Simulation summary

r2SCAN on r2SCAN+rVV10 geometries run on amorphous InGaZnO4 surface at a coverage of 6.9 OH per nm², surface Ga atom (bonded to 4 O, and to O of the adsorbate; 2.4 Å below the adsorbate-free surface's top heavy atom) beside intact adsorbed HCOOH, adsorbate coverage of 0.86 per nm² (remark: one small patch, and a learned potential made the glass; the surface is metastable, as it has a lower form) finished: ground-state QTAIM charge of Ga = 1.94 e, QTAIM charge of Ga in the presence of the core hole, including the hole's charge = 2.32 e